{"compound": "theta-Al₂O₃", "space_group": "C2/m, monoclinic", "system": "N on the O site paired with an Al vacancy defect, charge -2, spin 1, on the Al site with 4 O at a mean 1.77 Å and the O site with 3 Al at a mean 1.83 Å, about Cs symmetry, nucleus: Al with 4 O at 1.75 to 1.81 Å, 4.05 Å from the atom with the most spin", "method": "PBEsol on HSE06 geometries", "²⁷Al quadrupolar coupling constant [MHz]": 5.94, "atomic spin population (Voronoi partitioning) [electrons]": 0.007}
{"compound": "AlN (aluminum nitride)", "system": "B on the Al site paired with C on the N site, charge 0, spin 1/2, about C1 symmetry, nucleus: Al with 3 N at 1.87 to 1.91 Å and 1 C at 2.02 Å, 2.02 Å from the atom with the most spin", "method": "HSE06", "²⁷Al quadrupolar coupling constant [MHz]": 4.02, "nuclear quadrupole coupling asymmetry η": 0.22, "atomic spin population (Voronoi partitioning) [electrons]": 0.028, "Ns↑ − Ns↓ in the atom's PAW sphere [electrons]": 0.001, "local p-channel spin population (PAW-sphere projection) [electrons]": 0.010, "atomic d spin population ρd (PAW sphere) [electrons]": 0.007}